According to r²SCAN, ordered Ba0.5Sr0.5Bi5 (C2/m, no. 12) (+6.75% shear strain between [010] and [100]) (remark: doubtful: it relaxed to a cell whose proportions differ from the given one's by over 8%) has a lowest Γ-point phonon frequency excluding acoustic modes (imaginary reported as negative) of 20.49 cm-1. According to Stillinger-Weber (force field), ordered CdSe0.25Te0.75 (I-42m, no. 121) has a lowest Γ-point phonon frequency excluding acoustic modes (imaginary reported as negative) of 78.66 cm-1.